Relaxed structures from a DFT study of N on O's site near the interface of amorphous HfO2 on amorphous InGa3Zn2O8

They can include metastable forms and reference structures, such as a clean host or a free molecule. Learned potentials proposed many of the starting structures, and made any amorphous part.

A periodic cell (Ga60Hf80In20NO319Zn40, charge +4, net moment 1 μB), relaxed in HSE06:
520
Lattice="11 11 0 -11 11 0 0 0 25.96" pbc="T T T"
O -4.767 8.445 0.029
Ga 0.816 4.835 0.164
Ga 0.854 15.87 0.217
O 0.637 1.347 0.38
O 0.627 12.342 0.406
O 4.428 5.82 0.573
Ga -9.209 9.36 0.573
Ga 1.797 9.361 0.559
O -6.717 10.996 0.669
O 4.291 11.008 0.655
O 4.472 16.761 0.726
O 3.453 8.48 0.831
O 0.567 19.004 0.789
O -0.721 5.842 0.902
O 0.443 8.121 0.86
O -7.57 8.467 0.929
Zn 4.752 12.915 1.012
O -0.769 16.841 0.97
In -1.251 2.446 1.097
Zn -6.187 12.884 1.05
In -1.245 13.414 1.133
O -3.249 9.936 1.309
O 7.65 10.002 1.278
O 1.824 5.503 1.623
O -3.834 5.853 1.696
Zn -3.681 11.8 1.732
Zn 7.266 11.887 1.702
O 1.806 16.501 1.704
Zn 7.045 7.938 1.79
Zn -3.939 7.963 1.784
In -1.19 9.765 1.842
In 9.721 9.848 1.849
O -3.872 16.779 1.768
O -10.025 10.357 1.937
O 1.063 10.37 1.96
Ga -6.52 9.753 2.093
Ga 4.499 9.785 2.083
Ga -9.6 12.287 2.136
O 6.22 13.641 2.132
Zn 5.689 15.597 2.091
Ga 1.407 12.281 2.162
O -7.848 13.029 2.183
O 3.15 13.021 2.2
O -4.694 13.479 2.228
In 3.505 6.745 2.35
Ga 0.532 6.768 2.25
Ga 0.495 17.771 2.284
O -2.007 18.818 2.299
O 0.583 3.029 2.378
O -2.004 7.744 2.36
O 0.589 14.008 2.417
O -2.093 3.748 2.531
Ga -2.119 5.636 2.539
O -1.643 11.834 2.511
O 9.309 11.883 2.474
Ga -2.106 16.586 2.528
In 3.439 17.764 2.481
O -2.089 14.702 2.574
Zn -5.033 15.386 2.637
Zn 2.614 3.843 2.685
Zn 2.607 14.831 2.728
O 5.206 8.074 2.828
O -5.8 8.053 2.874
O -5.245 10.973 2.99
O 5.761 11.068 2.985
O 1.78 7.838 3.084
O 1.689 18.859 3.155
O 4.225 4.929 3.343
O -7.704 10.169 3.444
O 4.209 15.903 3.377
O -0.4 5.803 3.523
O 3.36 10.155 3.481
Zn 7.557 13.904 3.608
O -0.42 16.782 3.557
Ga 1.546 9.622 3.727
Ga -9.526 9.661 3.728
Zn -6.958 11.981 3.697
Zn 4.053 12.006 3.718
Zn -3.225 13.678 3.753
Ga 0.151 4.072 3.874
Ga 0.146 15.056 3.9
O -0.696 9.597 3.973
O -0.745 20.652 3.982
O 1.185 11.732 4.1
O -9.85 11.752 4.067
O -2.804 6.022 4.317
O -2.818 17.08 4.268
O 1.893 4.289 4.538
In -1.953 7.93 4.508
Ga -4.269 10.611 4.47
Ga 6.727 10.653 4.471
In -0.886 11.723 4.532
In 10.069 11.804 4.513
In -1.987 18.98 4.48
O 7.054 8.882 4.65
O 1.875 15.253 4.594
Ga -5.562 7.855 4.716
Ga 5.395 7.878 4.701
O -3.904 8.856 4.698
O -4.484 14.693 4.834
O 3.481 6.918 4.888
O -2.983 11.956 4.945
O 3.445 17.88 4.886
O -0.759 2.968 5.026
O 8.017 11.944 4.958
O -0.806 13.946 5.029
Ga 3.44 5.08 5.146
O 6.613 14.55 5.101
Ga 3.444 16.038 5.176
O -7.309 12.947 5.261
O 3.694 12.953 5.29
Ga -3.787 16.224 5.518
Ga -3.788 5.178 5.568
O 1.603 9.267 5.579
O 1.591 20.305 5.583
O -5.117 6.414 5.718
O 5.904 6.462 5.718
O -5.134 11.208 5.973
O 5.867 11.217 5.995
In -9.094 12.239 6.004
In 1.924 12.231 6.026
Zn -5.921 13.936 6.087
Ga 2.736 19.021 6.114
Ga 2.766 8.021 6.15
Zn 5.079 13.892 6.179
O -6.443 8.676 6.33
O 4.57 8.684 6.364
O -1.304 18.901 6.442
O -1.277 7.886 6.465
O -0.205 0.326 6.556
O -0.201 11.293 6.57
Zn 0.022 9.29 6.706
Zn -0.015 20.319 6.672
Ga -0.549 3.385 6.799
O 4.087 4.537 6.813
Ga -3.584 12.055 6.782
Ga 7.443 12.079 6.774
Ga -0.555 14.387 6.795
O 4.076 15.512 6.845
Ga -6.279 10.357 7.105
Ga 4.746 10.364 7.134
O -3.068 16.173 7.228
O 1.07 2.644 7.293
O -0.47 5.131 7.292
O -3.069 5.181 7.292
O 1.042 13.614 7.302
O -0.481 16.129 7.302
Zn -5.356 7.215 7.412
Zn 5.656 7.229 7.426
O -7.983 11.002 7.381
O 3.027 10.98 7.397
O -4.676 13.361 7.491
O -1.904 2.315 7.579
Ga -1.88 6.595 7.621
O -1.912 13.318 7.569
O 6.321 13.301 7.588
Ga -1.891 17.606 7.605
O 2.05 7.42 7.729
O 2.036 18.433 7.708
O -2.701 10.745 7.788
O 8.295 10.741 7.809
O -3.616 7.636 8.239
Ga -1.101 11.649 8.19
Ga 9.906 11.626 8.201
Zn 0.928 5.88 8.255
O 7.39 7.62 8.275
Zn 0.917 16.899 8.254
O -5.228 10.421 8.595
O 5.768 10.374 8.649
In -3.304 14.61 8.641
In -3.303 3.587 8.672
O 0.421 9.787 8.678
O 0.386 20.823 8.662
Ga 4.229 4.664 8.753
Ga -3.565 9.404 8.849
Ga 4.222 15.654 8.772
O -6.457 6.635 8.894
O 4.55 6.632 8.914
Ga 7.444 9.396 8.886
Ga -8.812 10.331 8.889
Ga 2.21 10.315 8.911
Zn 1.784 2.631 9.004
Zn 1.8 13.629 8.994
Zn -5.546 12.545 9.139
O -0.801 6.884 9.213
Zn 5.475 12.51 9.204
O -7.217 13.881 9.162
O 3.782 13.861 9.166
O -0.826 17.904 9.201
Ga 2.846 18.387 9.44
Ga 2.845 7.372 9.467
O 2.361 5.454 9.597
O -7.545 9.176 9.568
O 3.455 9.155 9.62
O -4.963 15.621 9.597
O 6.03 15.616 9.596
O 2.361 16.463 9.577
Ga -0.278 8.665 10.006
O -9.029 11.774 9.97
O 1.972 11.763 9.974
O -1.113 12 10.022
O 9.891 11.985 10.033
O -3.829 13.049 10.024
Ga -0.29 19.695 10.004
O -2.051 9.306 10.117
O 7.18 13.045 10.095
In -4.679 6.638 10.184
In 6.316 6.635 10.229
O 8.934 9.301 10.158
O -2.149 15.178 10.431
O -2.121 4.156 10.467
O -4.587 8.84 10.474
O 6.419 8.817 10.537
O 1.332 7.816 10.635
O 1.326 18.845 10.593
O 1.068 3.135 10.72
Ga -1.44 5.87 10.681
Ga -6.148 9.896 10.665
Ga 4.859 9.873 10.704
O 1.104 14.131 10.716
Ga -1.452 16.893 10.672
O -6.138 11.72 10.78
O 4.838 11.695 10.827
Ga -2.722 11.947 10.984
Ga 8.308 11.933 11.018
Zn 0.476 11.433 11.09
Zn -10.519 11.466 11.115
O -2.855 6.852 11.178
In -7.669 12.984 11.204
In 3.314 12.996 11.208
O -2.862 17.848 11.241
Ga 1.806 4.756 11.348
Ga 1.833 15.783 11.338
Zn -3.833 14.488 11.491
Zn 7.185 14.496 11.516
O -0.005 16.33 11.641
O 3.489 4.013 11.725
O 0.006 5.37 11.701
Ga -3.056 8.792 11.655
Ga 7.95 8.793 11.728
O 3.523 15.026 11.678
O 5.094 6.646 11.932
O -5.924 6.686 11.856
O 0.086 9.602 11.868
In -0.763 14.157 11.913
O 0.088 20.623 11.861
In -0.761 3.175 12.017
O -3.279 10.678 12.187
O 7.745 10.678 12.236
O -6.505 9.395 12.382
O 4.503 9.355 12.429
Ga 1.124 8.048 12.514
O -2.722 13.116 12.472
O 8.3 13.12 12.512
Ga 4.692 16.081 12.524
Ga 1.11 19.059 12.481
Ga 4.665 5.046 12.586
O -0.085 12.31 12.746
O -0.075 1.321 12.782
O 2.115 17.359 12.829
O 2.141 6.372 12.92
O -8.223 11.951 12.911
O 2.746 11.974 12.928
O -4.829 15.068 12.972
O 6.213 15.15 12.961
Zn 5.672 8.042 13.228
Zn -5.336 8.072 13.164
O 1.257 3.719 13.316
O 1.303 14.728 13.284
O -3.431 8.264 13.354
O 7.579 8.252 13.448
Zn -0.724 10.477 13.379
Zn 10.337 10.453 13.438
O -0.442 18.38 13.358
O -0.396 7.407 13.462
Zn -7.631 10.207 13.6
Zn 3.448 10.285 13.611
O -1.247 15.185 13.729
O -1.314 4.253 13.8
Hf 0.298 16.527 13.805
Hf 0.284 5.511 13.875
Hf -3.645 11.782 14.034
Hf 1.498 1.914 14.081
O 2.072 8.659 14.115
Hf 7.423 11.88 14.06
Hf 1.44 12.952 14.054
O 2.036 19.638 14.079
O 4.303 16.27 14.381
O 4.361 5.235 14.477
Zn -2.097 7.49 14.489
Zn -2.126 18.273 14.474
O -2.123 10.668 14.698
O 8.912 10.722 14.742
O -5.335 13.017 14.738
O 5.677 13.064 14.697
Hf 3.155 17.956 14.704
Hf 3.17 6.915 14.752
O -6.094 7.947 14.963
O -10.421 10.934 15.001
O 0.49 10.923 15.041
Hf -5.144 14.992 15.014
Hf 5.778 15.07 15.009
O 4.941 7.919 15.074
O -4.911 10.599 15.244
O 6.103 10.66 15.233
O -2.634 13.098 15.308
O 8.427 13.179 15.336
O 1.702 5.629 15.421
O -3.473 16.023 15.352
O 1.684 16.648 15.353
O -7.736 10.521 15.525
O 3.298 10.591 15.53
O -8.056 13.349 15.52
O 2.873 13.391 15.504
O -3.639 5.092 15.607
O 0.103 13.364 15.616
O -0.883 16.886 15.573
O 0.273 2.356 15.688
O -0.861 5.929 15.653
Hf -1.609 14.895 15.709
Hf -1.837 4.094 15.808
Hf 1.498 9.503 16.021
O -3.02 7.898 16.145
Hf -1.154 11.826 16.081
Hf -6.432 11.904 16.089
Hf 9.941 11.905 16.081
Hf 4.535 12.072 16.089
Hf -9.515 9.527 16.171
O -3.164 18.64 16.227
Hf 6.191 9.012 16.349
Hf -4.836 8.827 16.4
O 2.623 7.747 16.607
O 2.628 18.695 16.601
O -0.053 19.081 16.617
O 0.001 8.138 16.745
O 5.391 14.953 17.002
Hf 0.719 17.232 17.04
Hf 1.793 3.02 17.125
Hf 0.66 6.206 17.071
Hf 1.812 14.066 17.137
O -5.225 15.162 17.142
O 0.033 15.163 17.096
O -0.049 4.112 17.17
Hf -3.689 16.805 17.273
O 10.338 10.385 17.358
O -5.532 7.191 17.538
O -0.939 10.406 17.512
O -5.033 12.182 17.566
O 5.862 12.214 17.601
O -2.415 15.351 17.582
O -2.587 4.221 17.716
O 5.646 7.068 17.675
O 7.585 9.802 17.746
Hf -1.791 19.558 17.686
Hf -4.175 5.603 17.795
Hf -1.883 8.477 17.767
O 2.141 10.162 17.83
O -1.514 12.899 17.842
O -1.525 1.713 17.91
O -6.064 9.735 17.891
O -3.524 9.664 17.902
O 5.006 9.685 17.865
O -8.81 10.087 17.912
O -7.431 12.981 17.882
O 3.439 12.953 17.899
O 2.215 15.861 18.028
O 2.179 4.871 18.092
O 1.108 1.716 18.432
Hf -7.346 8.122 18.419
Hf 3.353 8.594 18.383
O 0.969 12.863 18.529
O -2.595 17.912 18.629
O -2.796 6.826 18.688
Hf -5.653 13.787 18.684
N 4.864 6.975 18.764
Hf 5.228 13.871 18.799
Hf -1.042 3.516 18.913
O -0.286 5.809 18.926
Hf -0.918 14.687 18.902
O -0.225 16.825 18.902
O 1.641 18.577 18.995
O 1.822 7.492 19.223
Hf -4.593 10.893 19.196
Hf 6.413 11.012 19.224
Hf 10.099 11.235 19.241
Hf -0.977 11.5 19.226
Hf -8.281 11.533 19.288
O 5.109 5.901 19.429
Hf 2.584 11.656 19.379
O 6.068 15.749 19.422
O -0.818 19.831 19.438
O -0.88 8.387 19.568
O -4.017 13.189 19.719
O 3.809 17.501 19.678
O 6.873 13.093 19.782
Hf 1.534 5.508 19.938
O -6.319 11.954 19.949
Hf 1.761 16.683 19.912
O 4.574 11.986 19.967
O -7.748 9.455 20.108
O 3.178 9.644 20.122
O -2.646 10.821 20.111
O 0.705 10.805 20.116
O 8.312 10.807 20.095
O -2.249 15.568 20.154
O 0.617 3.798 20.309
O -2.159 4.46 20.299
O -10.133 10.919 20.281
O 0.655 14.968 20.35
O -1.073 1.919 20.401
O -6.348 14.546 20.445
O 4.16 14.481 20.448
Hf -1.62 6.467 20.468
O -1.212 13.155 20.482
Hf -1.535 17.468 20.452
Hf 1.018 19.847 20.537
Hf 0.843 8.81 20.616
O -4.863 9.755 20.908
O 6.116 9.807 20.93
O -8.511 12.793 21.019
O 2.265 12.699 21.143
Hf 4.68 16.37 21.203
O 0.38 17.898 21.229
O 0.32 6.737 21.335
O -2.949 7.705 21.348
Hf -3.305 14.198 21.32
Hf 7.474 14.304 21.293
O -2.905 18.706 21.279
Hf 0.587 2.104 21.495
Hf 4.723 5.306 21.523
O 2.713 5.737 21.534
Hf 0.463 13.384 21.62
O 2.599 16.632 21.744
Hf -2.92 9.646 21.823
Hf 8.107 9.649 21.798
Hf -6.633 9.065 21.893
Hf 4.354 9.136 21.876
O -4.297 15.915 21.893
O -0.733 20.533 21.905
O -4.432 4.958 21.984
O -5.742 7.212 22.025
O 5.259 7.239 21.996
O -0.711 9.471 21.966
Hf -6.707 12.995 21.993
Hf 4.144 13.082 22.04
O 2.262 8.463 22.119
O 2.275 19.47 22.175
O -1.838 16.69 22.418
O -1.95 5.709 22.521
O -6.731 10.998 22.523
O 4.175 11.035 22.523
O -4.702 13.153 22.508
O 6.143 13.19 22.514
O -2.366 2.775 22.86
O 4.181 15.027 22.917
Hf -3.699 17.683 22.938
Hf -3.808 6.715 22.991
O -2.24 13.837 22.995
O -6.806 14.941 22.956
O 0.467 3.374 23.059
Hf 1.599 6.799 23.065
Hf 1.599 17.788 23.1
O 0.482 0.872 23.213
O 0.472 14.553 23.186
O 0.392 11.986 23.258
O 7.239 8.679 23.475
O -3.89 8.771 23.45
O 8.665 10.743 23.497
O -2.322 10.758 23.483
Hf -1.317 4.279 23.766
Hf -0.32 10.175 23.788
Hf -0.356 21.136 23.754
O 0.247 19.195 23.948
O 0.385 8.217 23.99
O -6.746 8.95 24.02
O 4.271 8.991 23.973
O -7.83 12.703 24.007
O 3.135 12.753 24.036
Hf -1.385 15.45 23.972
O 3.139 6.345 24.25
O 5.815 5.953 24.378
Hf 7.066 13.237 24.412
O 3.075 17.397 24.402
O 0.283 5.774 24.45
O -5.229 5.997 24.485
Hf -3.875 13.19 24.46
Hf -7.072 10.876 24.592
Hf 3.896 10.908 24.574
O 0.297 16.819 24.556
Hf 1.279 2.158 24.655
O -4.911 11.321 24.714
O 6.065 11.322 24.667
Hf 1.244 13.22 24.709
O -2.494 17.45 24.701
O -2.612 6.803 24.775
Hf 4.118 15.522 24.82
O -2.978 3.999 24.941
Hf 4.122 4.481 24.907
O -9.079 10.294 24.975
O 1.896 10.318 24.96
Hf 7.475 9.964 25.146
O -3.01 14.923 25.104
Hf -3.495 9.944 25.151
Hf 4.645 7.476 25.267
Hf -0.815 7.345 25.377
Hf -6.396 7.485 25.381
O -5.585 13.999 25.436
O 5.4 14.03 25.404
Hf -0.843 18.374 25.443
O -0.351 3.475 25.48
O 2.295 3.822 25.457
O -1.379 9.429 25.477
O 2.314 14.848 25.501
O -1.419 20.412 25.529
O -0.346 14.513 25.569
Zn -3.754 5.523 25.792
O 6.317 8.335 25.931
O -2.753 12.277 25.896
O 8.196 12.358 25.874
Zn -3.897 16.449 25.858
